compound & symmetry & system & experimental value & functional & remark & result \\
\hline
CoRh & P3m1 & -2.4% (0001) biaxial strain & - & MACE-MPA-0 (machine-learned potential) & - & volume 12.5 A^3/atom \\
rhombohedral KNbO3 & R3m & under uniaxial strain of +1% in the [11-20] direction & unstrained KNbO3 (orthorhombic, Amm2): density 4.621 g/cm³ (single crystal) & DFT (PBEsol) & - & cell length a 5.652 Å; cell length c 6.934 Å; theoretical density 4.641 g/cm^3; average nearest-neighbour interatomic distance 2.066 Å; distance from niobium to the closest atom in its first coordination shell 1.890 Å; longest Nb–X distance (X = first-shell neighbor) 2.146 Å \\
L12 Cu3Pt & - & - & - & rev-vdW-DF2 & - & average DOS within approximately ±0.2 eV of the Fermi level 0.432 states/eV per atom; ⟨v_F⟩ 5.990 10⁵ m/s; G_Hill 56.21 GPa; Young's modulus (Voigt–Reuss–Hill average) 152.0 GPa; second-order elastic constant C11 211.8 GPa; second-order elastic constant C12 151.5 GPa \\
GeN4SiZr & Cm & - & - & DFT (PBE) & doubtful: the gap is so narrow that the bands may be inverted & average electron effective mass 0.19 m0 \\
SiWZr & Ima2 & - & - & DFT (PBEsol) & - & average DOS within approximately ±0.2 eV of the Fermi level 0.542 states/eV per atom \\
rock-salt SY & Fm-3m & - & a = 5.466 Å (NaCl type), density 4.92 g/cm³ (cubic) & DFT (PBE) & - & cell length a 5.528 Å; theoretical density 4.756 g/cm^3; average nearest-neighbour interatomic distance 2.764 Å \\
CoNiSi4 & P4/mmm & under uniaxial strain of -2.4% in the [100] direction & - & DFT (LDA) & - & calculated E_gap 0.00 eV \\
Cd2BeSSe2 & I-4m2 & - & - & DFT (r2SCAN) & - & heat of formation -0.78 eV per atom \\